Computed values

r2SCAN+rVV10 with HSE06 band edges gives LaSF(001) (P4/nmm)/CoAsS(010) (Pca2_1) a valence-band edge of LaSF above that of CoAsS of -1.61 eV and a conduction-band edge of LaSF above that of CoAsS of -1.04 eV. r2SCAN+rVV10 with HSE06 band edges gives CoAsS(120) (Pca2_1)/BaTiO3(11-20) (R3m) a valence-band edge of CoAsS above that of BaTiO3 of 2.03 eV and a conduction-band edge of CoAsS above that of BaTiO3 of 0.147 eV. r2SCAN+rVV10 with HSE06 band edges gives Ba3As2O8(01-12) (R-3m)/GaAs(110) (F-43m) a valence-band edge of Ba3As2O8 above that of GaAs of -3.87 eV and a conduction-band edge of Ba3As2O8 above that of GaAs of 1.10 eV. r2SCAN+rVV10 with HSE06 band edges gives MgBe2N2(10-11) (P-3m1)/Ga2O3(100) (C2/m) a valence-band edge of MgBe2N2 above that of Ga2O3 of 2.43 eV and a conduction-band edge of MgBe2N2 above that of Ga2O3 of 3.69 eV. r2SCAN+rVV10 with HSE06 band edges gives PrOBr(001) (P4/nmm)/GaAs(110) (F-43m), lattice match 2 (remark: 4f levels left out) a valence-band edge of PrOBr above that of GaAs of -2.59 eV and a conduction-band edge of PrOBr above that of GaAs of 1.48 eV. r2SCAN+rVV10 with HSE06 band edges predicts that NdScO3(001) (Pnma)/BaTiO3(010) (Amm2) (remark: 4f levels left out) has a valence-band edge of NdScO3 above that of BaTiO3 of 0.305 eV and a conduction-band edge of NdScO3 above that of BaTiO3 of 2.91 eV. r2SCAN+rVV10 with HSE06 band edges gives GeS(001) (Pnma)/InGaSb2(100) (P-4m2) [zincblende (110)] a valence-band edge of GeS above that of InGaSb2 of -0.447 eV and a conduction-band edge of GeS above that of InGaSb2 of 1.13 eV. r2SCAN+rVV10 with HSE06 band edges gives R3m MoS2(0001) on Fd-3m Si(100) a valence-band edge of MoS2 above that of Si of -0.221 eV and a conduction-band edge of MoS2 above that of Si of 0.0744 eV. r2SCAN+rVV10 with HSE06 band edges predicts that KYS2(10-14) (R-3m)/NaCl(100) (Fm-3m) has a valence-band edge of KYS2 above that of NaCl of 2.22 eV and a conduction-band edge of KYS2 above that of NaCl of -1.21 eV. r2SCAN+rVV10 with HSE06 band edges gives LaAlO3(11-20) (R-3c)/Ca2Nb2O7(110) (Fd-3m) a valence-band edge of LaAlO3 above that of Ca2Nb2O7 of -0.573 eV and a conduction-band edge of LaAlO3 above that of Ca2Nb2O7 of 1.74 eV. r2SCAN+rVV10 with HSE06 band edges predicts that Fm-3m KI(100) on Pm-3m KHgF3(100) has a valence-band edge of KI above that of KHgF3 of 0.865 eV and a conduction-band edge of KI above that of KHgF3 of 3.41 eV. r2SCAN+rVV10 with HSE06 band edges predicts that GaP(110) (F-43m)/BaCO3(001) (Pnma), lattice match 2 has a valence-band edge of GaP above that of BaCO3 of 0.256 eV and a conduction-band edge of GaP above that of BaCO3 of -3.80 eV. r2SCAN+rVV10 with HSE06 band edges predicts that SrNb2O6(101) (P2_1/c)/Ag2SiS3(10-1) (P2_1/c) has a valence-band edge of SrNb2O6 above that of Ag2SiS3 of -2.81 eV and a conduction-band edge of SrNb2O6 above that of Ag2SiS3 of -0.802 eV. r2SCAN+rVV10 with HSE06 band edges predicts that RbNdO2(10-14) (R-3m)/Ge(111) (Fd-3m) (remark: 4f levels left out) has a valence-band edge of RbNdO2 above that of Ge of -2.58 eV and a conduction-band edge of RbNdO2 above that of Ge of 1.54 eV. r2SCAN+rVV10 with HSE06 band edges gives GaN(10-10) (P6_3mc)/Cu2CdSiSe4(110) (Pmn2_1) a valence-band edge of GaN above that of Cu2CdSiSe4 of -1.52 eV and a conduction-band edge of GaN above that of Cu2CdSiSe4 of 0.109 eV. r2SCAN+rVV10 with HSE06 band edges predicts that LaOF(001) (P4/nmm)/GaSb(100) (F-43m) has a valence-band edge of LaOF above that of GaSb of -3.67 eV and a conduction-band edge of LaOF above that of GaSb of 2.11 eV. r2SCAN+rVV10 with HSE06 band edges gives Ca3SiO(100) (Pnma)/ZnSe(110) (F-43m) a valence-band edge of Ca3SiO above that of ZnSe of 1.33 eV and a conduction-band edge of Ca3SiO above that of ZnSe of -0.455 eV. r2SCAN+rVV10 with HSE06 band edges predicts that WS2(0001) (P6_3/mmc)/SnSb2Te4(0001) (R-3m) has a valence-band edge of WS2 above that of SnSb2Te4 of -0.786 eV and a conduction-band edge of WS2 above that of SnSb2Te4 of 0.500 eV. r2SCAN+rVV10 with HSE06 band edges predicts that P42/mnm GeO2(100) on C2/m Sc2Si2O7(010), fit 2 has a valence-band edge of GeO2 above that of Sc2Si2O7 of -2.38 eV and a conduction-band edge of GeO2 above that of Sc2Si2O7 of -5.02 eV. r2SCAN+rVV10 with HSE06 band edges predicts that Na2S(110) (Fm-3m)/ScN(100) (Fm-3m) has a valence-band edge of Na2S above that of ScN of -1.67 eV and a conduction-band edge of Na2S above that of ScN of 0.994 eV. r2SCAN+rVV10 with HSE06 band edges predicts that CuAlS2(110) (I-42d)/C(110) (Fd-3m) has a valence-band edge of CuAlS2 above that of C of 0.125 eV and a conduction-band edge of CuAlS2 above that of C of -2.04 eV. r2SCAN+rVV10 with HSE06 band edges predicts that P63/mmc K3Sb(0001) on P63/mmc MoTe2(0001) has a valence-band edge of K3Sb above that of MoTe2 of 0.694 eV and a conduction-band edge of K3Sb above that of MoTe2 of 0.354 eV. r2SCAN+rVV10 with HSE06 band edges gives Na2HgO2(001) (I4/mmm)/HfZrO4(001) (P-1) [baddeleyite (001)] a valence-band edge of Na2HgO2 above that of HfZrO4 of 1.30 eV and a conduction-band edge of Na2HgO2 above that of HfZrO4 of -1.28 eV. r2SCAN+rVV10 with HSE06 band edges gives FeF2(110) (P4_2/mnm)/Na2HgO2(001) (I4/mmm) a valence-band edge of FeF2 above that of Na2HgO2 of 1.21 eV and a conduction-band edge of FeF2 above that of Na2HgO2 of 2.12 eV. r2SCAN+rVV10 with HSE06 band edges predicts that Ga2AsP(100) (P-4m2) [zincblende (110)]/Sb2S3(100) (Pnma) has a valence-band edge of Ga2AsP above that of Sb2S3 of 1.18 eV and a conduction-band edge of Ga2AsP above that of Sb2S3 of 1.15 eV. r2SCAN+rVV10 with HSE06 band edges predicts that K2SO4(001) (Pnma)/Si3N4(10-10) (P6_3/m) has a valence-band edge of K2SO4 above that of Si3N4 of -2.77 eV and a conduction-band edge of K2SO4 above that of Si3N4 of -0.979 eV. r2SCAN+rVV10 with HSE06 band edges gives KHgF3(110) (Pm-3m)/Si(110) (Fd-3m) a valence-band edge of KHgF3 above that of Si of -1.86 eV and a conduction-band edge of KHgF3 above that of Si of -0.810 eV. r2SCAN+rVV10 with HSE06 band edges predicts that Si(111) (Fd-3m)/Sc2Si2O7(010) (C2/m), lattice match 3 has a valence-band edge of Si above that of Sc2Si2O7 of 4.32 eV and a conduction-band edge of Si above that of Sc2Si2O7 of -0.948 eV. r2SCAN+rVV10 with HSE06 band edges gives SrF2(110) (Fm-3m)/PbZrO3(001) (Pbam) a valence-band edge of SrF2 above that of PbZrO3 of -4.18 eV and a conduction-band edge of SrF2 above that of PbZrO3 of 1.36 eV. r2SCAN+rVV10 with HSE06 band edges gives Fm-3m Xe(100) on Fm-3m PbTe(100) a valence-band edge of Xe above that of PbTe of -3.40 eV and a conduction-band edge of Xe above that of PbTe of 3.18 eV. r2SCAN+rVV10 with HSE06 band edges predicts that Mg2Si(110) (Fm-3m)/GeS(001) (Pnma) has a valence-band edge of Mg2Si above that of GeS of 1.07 eV and a conduction-band edge of Mg2Si above that of GeS of -0.0783 eV. r2SCAN+rVV10 with HSE06 band edges predicts that PbF2(111) (Fm-3m)/MoS2(0001) (P6_3/mmc) has a valence-band edge of PbF2 above that of MoS2 of -1.57 eV and a conduction-band edge of PbF2 above that of MoS2 of 2.41 eV.